Calculated properties

At the MACE-MPA-0 (machine-learned potential) level, RhIrP₂S₂ (#4) shows a ΔHf of -0.7 eV atom⁻¹.